Calculated properties

compound & space group & system & theory & remark & result \\
\hline
Sb₂SeTe₂ & R3m & nanosheet, 1 layer & LAK & doubtful & VBM depth below vacuum 4.8 eV \\
SnGe4Si & P1 & Bi substituting for Sn, 1 in 6 & PBEsol & - & lattice constant a 6.678 Å; length of lattice vector b 7.104 Å; c-axis lattice parameter 7.082 Å; mean dopant-site bond length (CN = 4) 2.758 Å; relative variation of the volume per atom 1.030 % \\